DFT results

[r2SCAN] amorphous Nb2O5, H on O's site, mean over sites, Fermi level at the valence band's top, against H2 molecules and O2 molecules (remark: the same calculation in HSE06 failed its lab check; a learned potential made the glass): E_form for charge state +1 = 1.27 eV, E_form for charge state 0 = 4.43 eV, E_form for charge state -1 = 7.36 eV
[r2SCAN] amorphous TiO2, Rh on Ti's site, mean over sites, Fermi level at the valence band's top, against fcc Rh and ω-Ti (remark: the same calculation in HSE06 failed its lab check; a learned potential made the glass): E_form for charge state +1 = 7.42 eV, E_form for charge state 0 = 8.39 eV, E_form for charge state -1 = 9.81 eV, E_form for charge state -2 = 12.25 eV, E_form for charge state -3 = 14.87 eV
[r2SCAN] amorphous Al3O3N, O on N's site, mean over sites, Fermi level at the valence band's top, against O2 molecules and N2 molecules (remark: the same calculation in HSE06 failed its lab check in oxides; a learned potential made the glass): E_form for charge state +1 = -4.94 eV, E_form for charge state 0 = -1.28 eV, E_form for charge state -1 = 2.06 eV
[r2SCAN] Ga40O60 glass, Ta dopant on a Ga site, average over sites, Fermi level at the valence band maximum, μ_Ta from bcc Ta and μ_Ga from alpha-Ga (remark: the same calculation in HSE06 failed its lab check; a learned potential made the glass; only 3 of 6 sites gave a value): E_form for charge state +1 = -3.11 eV